Ga$_2$Cu$_3$Pd$_4$, (10$\bar{1}$0) slab, thickness ≈ 7 Å, indices referred to the ordered cell, Zn substituted for the outermost Cu by HSE06 (remark: doubtful) => electronic density of states near the Fermi level (within about 0.2 eV) 0.291 states/eV per atom